Computed values

1. CaV4O11 (C2/m, monoclinic), temperature: 300: Boltzmann equation in the hybrid HSE06 mode-averaged phonon linewidth normalized by frequency at 300 K with the HSE06 hybrid functional 8.3 %